Simulation summary

CuAuSn in I4/mmm; r2SCAN meta-GGA; formation energy from the elements -0.07 eV/atom
LiNaMoSe4 in I-4; DFT-LDA (remark: doubtful: it includes the strain energy of another functional's geometry); formation energy from the elements -0.50 eV/atom
Sc2Al3AgSe8 in Imm2; DFT-LDA; V/N 22.2 A^3/atom
In2TeS4 in I4/m; PET-OMAD-S (machine-learned potential); bulk modulus K 21 GPa
Al2S3 in R-3; r2SCAN meta-GGA; V/N 17.6 A^3/atom
PdPbCl6 in R-3m; r2SCAN meta-GGA (remark: doubtful); static dielectric constant 12.3
tetragonal PbWO4, C2/c starting geometry; DSH; computed minimum vertical band gap 5.376 eV; vs observed: band gap = 3.9 eV (scheelite)
CsHPo in Amm2; PET-MAD-S 1.6 (machine-learned potential); V/N 37.5 A^3/atom
CoPt3Al4 in R3, P = 4.5 GPa; r2SCAN meta-GGA; density of electronic states g(E) within roughly 0.2 eV on either side of the Fermi level 0.572 states/eV per atom
RbFeSe2 in I-4m2; DFT (PBEsol) (remark: not the ground state; without LO-TO splitting); maximum zone-center phonon frequency (no LO-TO splitting) 317 1/cm
InGa2As3 in Imm2; DFT (PBEsol); formation energy from the elements -0.26 eV/atom
HfTiCSb in P-6m2; DFT (PBEsol); bulk resistivity at room temperature 23.9 μΩ-cm
LaYBi2 in R-3m; HSE12; density of electronic states g(E) within roughly 0.2 eV on either side of the Fermi level 0.080 states/eV per atom; Hill shear modulus 33.31 GPa; Hill-averaged Young's modulus 83.25 GPa; elastic constant C11 97.94 GPa; elastic constant C12 28.71 GPa; elastic constant C13 40.17 GPa
Zr4PdAg in Cmmm; r²SCAN+SOC; formation energy from the elements -0.30 eV/atom
La2PdCuGe2 in P-6m2; MACE-MPA-0 (machine-learned potential) (remark: without LO-TO splitting); maximum zone-center phonon frequency (no LO-TO splitting) 189 1/cm
HfZrS4 in P-3m1, 1 + 1 superlattice; PET-OMat-S+D3(BJ) (machine-learned potential); V/N 21.7 A^3/atom